Task: estimate the HSE06 on r2SCAN geometries result for an O atom (bonded to 1 In, 1 Ga and 2 Zn; 3.22 Å from the defect) at an O vacancy (charge +2; the missing O was bonded to 2 Ga and 1 Zn; nearest metals Ga at 2.3 Å, Zn at 2.6 Å, Ga at 3.0 Å, Ga at 3.4 Å and Zn at 3.4 Å) in a-InGaZnO$_4$ (remark: such values missed their lab check; a learned potential made the glass).
Answer: C_Q(¹⁷O) 3.49 MHz